At the r²SCAN+rVV10 level, TiSBr [Pmmn] shows a volume of 21.8 Å3/atom. At the r²SCAN+U level, K5Cu3O4 [P21, monoclinic] shows a computed band gap E_g of 2.20 eV. At the DFT-HSE06 level, Ge2TeSe [R-3m] shows a computed smallest direct band-gap energy E_g,dir of 0.52 eV, a mass per unit volume of 6.03 g cm⁻³ and a ΔE vs. competing phases of 90 meV per atom. At the r²SCAN+U level, InVO3 [P63mc, hexagonal] shows an enthalpy of formation of -2.14 eV atom⁻¹. According to DFT-r2SCAN, ZnInVO4F2 [Pna21, orthorhombic] has a mass per unit volume of 4.89 g cm⁻³, a ΔE vs. competing phases of 6 meV per atom and a cohesive energy of 4.79 eV atom⁻¹. At the DFT-r2SCAN level, the AuBe2(111) surface [Fd-3m, cubic] shows a surface energy of 1.62 J m-2. At the r²SCAN+U level, TlTiVO5 [Pna21, orthorhombic] (temperature: 300) shows a maximum directional κ_L at room temperature from the r2SCAN+U phonon Boltzmann transport equation of 0.90 W/(m·K), a r2SCAN+U BTE mean phonon thermal conductivity at room temperature neglecting phonon-isotope scattering of 0.83 W/(m·K), a 4-phonon to total scattering rate ratio τ_4ph⁻¹/τ_tot⁻¹ for heat-carrying modes (phonon BTE, r2SCAN+U, 300 K) of 15.6 %, a Λ_50 (r2SCAN+U phonon BTE, 300 K) of 0.8 nm, a lattice thermal conductivity along the a axis at room temperature from the Boltzmann transport equation with r2SCAN+U of 0.75 W/(m·K) and a lattice thermal conductivity along the b axis at room temperature (BTE, r2SCAN+U) of 0.81 W/(m·K). According to DFT-r2SCAN, CaScB3O7 [P21, monoclinic] has an enthalpy of formation of -3.06 eV atom⁻¹. At the an optimally tuned hybrid (PBE-based) level, CdZn3(CN2)4 [C222, orthorhombic] shows an optimally tuned short-range exact-exchange fraction of 30.3 % and a spatial spread of the Wannier orbital on which the hybrid functional is tuned of 1.17 Å². At the DFT-r2SCAN level, B-Ta2O5 shows a r2SCAN full-QHA average linear CTE at room temperature of 3.3 10⁻⁶/K and a degree of cancellation of the positive thermal expansivity contribution by negative-γ phonon modes at room temperature (r2SCAN meta-GGA) of 16 %. Experimentally, Ta2O5 (phase not stated) has a linear thermal expansion coefficient of 3.6 10⁻⁶/K. At the DFT-r2SCAN level, Mg5Ag2Sb4 [Cmm2] shows a volume of 26.3 Å3/atom. At the DFT-r2SCAN level, the (11-20) surface of Ag3Mg2In3S8 [R-3m] shows a surface energy of 0.59 J m-2.